Simulation summary

Crystal  Symmetry  Case  Method  Remark  Effective carrier density derived from the magnitude of the averaged Hall coefficient at 295 K [×10²² cm⁻³]  Hall mobility per nanometre of carrier mean free path (T = 295 K) [cm²/Vs]
YCo2B2  I4/mmm  r2SCAN structure  LAK + Boltzmann transport with a constant mean free path  the same calculation in r2SCAN missed its lab check  3.20  1.38
HfAg  P4/nmm  r2SCAN structure  r2SCAN with spin–orbit coupling + Boltzmann transport with a constant mean free path  the same calculation in r2SCAN missed its lab check  5.14  0.868
MoSn2  P6222  r2SCAN structure  LAK + Boltzmann transport with a constant mean free path  the same calculation in r2SCAN missed its lab check; so anisotropic that a polycrystal's value can lie far from the mean  1.09  1.91
TaPd  P4/nmm  at the r2SCAN equilibrium geometry  r2SCAN + Boltzmann transport with a constant mean free path  this method missed its lab check; so anisotropic that a polycrystal's value can lie far from the mean  55.4  0.0933
bcc rubidium  -  at the r2SCAN equilibrium geometry  LAK + Boltzmann transport with a constant mean free path  the same calculation in r2SCAN missed its lab check  1.05  2.24
LaPd2Si2  I4/mmm  at the r2SCAN equilibrium geometry  r2SCAN with spin–orbit coupling + Boltzmann transport with a constant mean free path  the same calculation in r2SCAN missed its lab check  10.7  0.476
Lu7Te  Cmcm  structure optimized with r2SCAN, axes chosen so that c > b > a  r2SCAN + Boltzmann transport with a constant mean free path  this method missed its lab check; a lower, magnetic state may exist; so anisotropic that a polycrystal's value can lie far from the mean  0.703  3.20
Ca4Pd4Si3  C2/c  r2SCAN structure, axes b < c < a  HSE06 + Boltzmann transport with a constant mean free path  the same calculation in r2SCAN missed its lab check  1.77  1.13
1T-cobalt ditelluride  -  at the r2SCAN equilibrium geometry  r2SCAN with spin–orbit coupling + Boltzmann transport with a constant mean free path  the same calculation in r2SCAN missed its lab check; without dispersion, so weakly bound layers or chains may lie too far apart; so anisotropic that a polycrystal's value can lie far from the mean  2.02  1.85
YNiAl4  Cmcm  relaxed using the r2SCAN functional, a the shortest axis and b the longest  HSE06 + Boltzmann transport with a constant mean free path  the same calculation in r2SCAN missed its lab check; so anisotropic that a polycrystal's value can lie far from the mean  3.30  1.15
Ca3Ir4Si4  I-43m  r2SCAN structure  r2SCAN with spin–orbit coupling + Boltzmann transport with a constant mean free path  the same calculation in r2SCAN missed its lab check  4.95  0.355
Ti3Ni4  R-3  at the r2SCAN equilibrium geometry  LAK + Boltzmann transport with a constant mean free path  the same calculation in r2SCAN missed its lab check  2.93  1.19
Rh3Tl2S2  R-3m  r2SCAN structure  LAK + Boltzmann transport with a constant mean free path  the same calculation in r2SCAN missed its lab check  1.28  2.50
ZrTiAs  I4/mmm  at the r2SCAN equilibrium geometry  HSE06 + Boltzmann transport with a constant mean free path  the same calculation in r2SCAN missed its lab check; so anisotropic that a polycrystal's value can lie far from the mean  0.733  5.21
Zr2Ga3  Fdd2  geometry optimized at the r²SCAN level, axis convention c < a < b  r2SCAN + Boltzmann transport with a constant mean free path  this method missed its lab check  1.34  2.38
Hf5Ge3  P6_3/mcm  at the r2SCAN equilibrium geometry  r2SCAN with spin–orbit coupling + Boltzmann transport with a constant mean free path  the same calculation in r2SCAN missed its lab check  3.32  0.778
Mg5Hg3  P63/mcm  r2SCAN structure  HSE06 + Boltzmann transport with a constant mean free path  the same calculation in r2SCAN missed its lab check  1.39  2.66
CaTl3  Pm-3m  at the r2SCAN equilibrium geometry  HSE06 + Boltzmann transport with a constant mean free path  the same calculation in r2SCAN missed its lab check  4.33  1.43
α-pentatantalum trisilicide  I4/mcm  at the r2SCAN equilibrium geometry  LAK + Boltzmann transport with a constant mean free path  the same calculation in r2SCAN missed its lab check  1.35  2.70
tetragonal LaPt2Ge2  -  at the r2SCAN equilibrium geometry  r2SCAN with spin–orbit coupling + Boltzmann transport with a constant mean free path  the same calculation in r2SCAN missed its lab check; so anisotropic that a polycrystal's value can lie far from the mean  12.1  0.344
weberite-type Ag2Te2O7  -  relaxed using the r2SCAN functional, a the shortest axis and b the longest  r2SCAN + Boltzmann transport with a constant mean free path  this method missed its lab check; its Fermi surface is small, so slight doping could change this greatly; it has a gap, or nearly one, in some functional, so may be no metal; so anisotropic that a polycrystal's value can lie far from the mean  0.0663  3.34
ZrPtAl  P-62m  at the r2SCAN equilibrium geometry  PBEsol + Boltzmann transport with a constant mean free path  the same calculation in r2SCAN missed its lab check; so anisotropic that a polycrystal's value can lie far from the mean  1.08  3.51
Pd13Tl9  P-3m1  at the r2SCAN equilibrium geometry  LAK + Boltzmann transport with a constant mean free path  the same calculation in r2SCAN missed its lab check  0.992  2.37
YZnAl  P6_3/mmc  at the r2SCAN equilibrium geometry  PBEsol + Boltzmann transport with a constant mean free path  the same calculation in r2SCAN missed its lab check  2.83  1.52
La3Ru8B6  Fmmm  r2SCAN structure, axes a < b < c  HSE06 + Boltzmann transport with a constant mean free path  the same calculation in r2SCAN missed its lab check  12.3  0.273
niobium monosulfide  P-6m2  at the r2SCAN equilibrium geometry  r2SCAN with spin–orbit coupling + Boltzmann transport with a constant mean free path  the same calculation in r2SCAN missed its lab check  6.58  1.15
Ba5Al5Pb  P-6m2  r2SCAN structure  r2SCAN with spin–orbit coupling + Boltzmann transport with a constant mean free path  the same calculation in r2SCAN missed its lab check  1.07  1.25
potarite (PdHg)  -  at the r2SCAN equilibrium geometry  HSE06 + Boltzmann transport with a constant mean free path  the same calculation in r2SCAN missed its lab check  47.0  0.106
filled β-Mn-type Mo3Re2C  -  at the r2SCAN equilibrium geometry  LAK + Boltzmann transport with a constant mean free path  the same calculation in r2SCAN missed its lab check  28.1  0.115
YNiIn2  Cmcm  r2SCAN structure, axes a < c < b  PBEsol + Boltzmann transport with a constant mean free path  the same calculation in r2SCAN missed its lab check  1.70  1.92
Lu3Os  Pnma  geometry optimized at the r²SCAN level, axis convention c < a < b  HSE06 + Boltzmann transport with a constant mean free path  the same calculation in r2SCAN missed its lab check  0.699  2.50
Pd5Al3  Pbam  geometry optimized at the r²SCAN level, axis convention c < a < b  PBEsol + Boltzmann transport with a constant mean free path  the same calculation in r2SCAN missed its lab check  1.47  2.43